{"formula": "beta-NaFeO2-type magnesium tin nitride", "xc": "r2SCAN", "bulk modulus [GPa]": 133}
{"formula": "RbInSb4", "sg": "C2", "case": "temperature: 600, bands: hse06, carriers: electrons, doping: 19", "xc": "r2SCAN's bands fitted to HSE06's (with spin-orbit coupling)", "band gap of the bands used, in HSE06 with spin-orbit coupling [eV]": 1.46}
{"formula": "silver(II) oxide (110)", "sg": "P2/c", "xc": "r2SCAN", "work function [eV]": 4.87}
{"formula": "SrThAs2", "sg": "I41/amd", "case": "temperature: 300, grain: 50", "xc": "Boltzmann equation in PET-OMat, on a structure that the potential relaxed and DFT didn't", "share of the lattice thermal conductivity that is tunnelling between modes at 300 K by the Boltzmann equation in a learned potential [%]": 3.77, "share of the heat-carrying phonons' scattering that is by four-phonon collisions at 300 K by the Boltzmann equation in a learned potential [%]": 11.2, "free path beyond which half of the heat is carried at 300 K by the Boltzmann equation in a learned potential [nm]": 27.0, "lattice thermal conductivity along a at 300 K by the Boltzmann equation in a learned potential [W/(m K)]": 7.50, "lattice thermal conductivity along b at 300 K by the Boltzmann equation in a learned potential [W/(m K)]": 7.50, "lattice thermal conductivity along c at 300 K by the Boltzmann equation in a learned potential [W/(m K)]": 4.11}